gas-phase dissociation InMe2(OSiMe3) → InMe2 + OSiMe3 | PBE0-D3(BJ)//ωB97X-D3(BJ) (remark: not checked against measurements) | BDE(0 K): 4.03 eV
the gas-phase dissociation CH3I → CH3 + I | r²SCAN-D4//ωB97X-D3(BJ) (remark: not checked against measurements) | BDE(0 K): 2.22 eV
gas-phase dissociation MoCl2(OEt) → MoCl2 + OEt | ωB97M-V//ωB97X-D3(BJ) (remark: not checked against measurements; a structure keeps a stray imaginary mode) | BDE(0 K): 3.81 eV
removal of one fluorine atom from an isolated WF₅ molecule to leave WF₄ | CCSD(T)//ωB97X-D3(BJ) (remark: not checked against measurements) | BDE(0 K): 4.54 eV
gas-phase dissociation AlCl3(PMe3) → AlCl2(PMe3) + Cl | B2GP-PLYP-D3(BJ)//ωB97X-D3(BJ) (remark: not checked against measurements) | BDE(0 K): 5.28 eV
removal of one fluorine atom from an isolated (COF)₂ molecule to leave OCFCO, parent molecule: oxalyl fluoride | r²SCAN-D4//ωB97X-D3(BJ) (remark: not checked against measurements) | BDE(0 K): 4.85 eV
removal of one chlorine atom from an isolated WF₂Cl molecule to leave WF₂ | r²SCAN-D4//ωB97X-D3(BJ) (remark: not checked against measurements; a ground state's spin is unsure) | BDE(0 K): 4.45 eV
gas-phase dissociation AsH2(OMe) → AsH2 + OCH3 | ωB97M-V//ωB97X-D3(BJ) (remark: not checked against measurements) | BDE(0 K): 2.77 eV
removal of one fluorine atom from an isolated CHF₂CHF molecule to leave CHF₂CH, parent molecule: 1,2,2-trifluoroethyl radical | B2GP-PLYP-D3(BJ)//ωB97X-D3(BJ) (remark: not checked against measurements) | BDE(0 K): 5.13 eV
gas-phase dissociation AlMe(NCO) → Al(NCO) + CH3 | CCSD(T)//ωB97X-D3(BJ) (remark: not checked against measurements) | BDE(0 K): 1.47 eV
removal of one iodine atom from an isolated SiI₂ molecule to leave SiI | PBE0-D3(BJ)//ωB97X-D3(BJ) (remark: not checked against measurements) | BDE(0 K): 2.88 eV
cleavage of the TiF₃–OH bond in gas-phase TiF₃(OH) | PBE0-D3(BJ)//ωB97X-D3(BJ) (remark: not checked against measurements) | BDE(0 K): 4.45 eV
gas-phase dissociation AlH3(NCMe) → AlH2(NCMe) + H, NCMe: acetonitrile | ωB97M-V//ωB97X-D3(BJ) (remark: not checked against measurements) | BDE(0 K): 3.41 eV
gas-phase dissociation TaF4(SMe) → TaF3(SMe) + F | B2GP-PLYP-D3(BJ)//ωB97X-D3(BJ) (remark: not checked against measurements) | BDE(0 K): 5.99 eV
gas-phase dissociation As(OMe)2 → As(OMe) + OCH3 | ωB97M-V//ωB97X-D3(BJ) (remark: not checked against measurements) | BDE(0 K): 3.01 eV
removal of one hydrogen atom from an isolated RhH₃ molecule to leave RhH₂ | CCSD(T)//ωB97X-D3(BJ) (remark: not checked against measurements) | BDE(0 K): 2.95 eV
cleavage of the TaCl₄–OCH₂CF₃ bond in gas-phase TaCl₄(OCH₂CF₃) | PBE0-D3(BJ)//ωB97X-D3(BJ) (remark: not checked against measurements) | BDE(0 K): 3.89 eV
gas-phase dissociation PtMe3(OH) → PtMe3 + OH | B2GP-PLYP-D3(BJ)//ωB97X-D3(BJ) (remark: not checked against measurements) | BDE(0 K): 3.16 eV
the gas-phase dissociation OEt → MeCHO + H, parent molecule: ethoxyl radical | ωB97M-V//ωB97X-D3(BJ) (remark: not checked against measurements; a structure keeps a stray imaginary mode) | BDE(0 K): 0.72 eV
removal of one chlorine atom from an isolated TaCl₂ molecule to leave TaCl | r²SCAN-D4//ωB97X-D3(BJ) (remark: not checked against measurements; includes a large, rough spin-orbit shift; a ground state's spin is unsure) | BDE(0 K): 5.45 eV
cleavage of the MoO₂–NH₂ bond in gas-phase MoO₂(NH₂) | PBE0-D3(BJ)//ωB97X-D3(BJ) (remark: not checked against measurements) | BDE(0 K): 4.13 eV
gas-phase dissociation HfF4(NHMe2) → HfF3(NHMe2) + F | B2GP-PLYP-D3(BJ)//ωB97X-D3(BJ) (remark: not checked against measurements) | BDE(0 K): 7.05 eV
cleavage of the CoCl₂–H₂O bond in gas-phase CoCl₂(OH₂) | B2GP-PLYP-D3(BJ)//ωB97X-D3(BJ) (remark: not checked against measurements) | BDE(0 K): 0.71 eV
removal of one fluorine atom from an isolated GaF₂(OH) molecule to leave GaF(OH) | B2GP-PLYP-D3(BJ)//ωB97X-D3(BJ) (remark: not checked against measurements) | BDE(0 K): 5.24 eV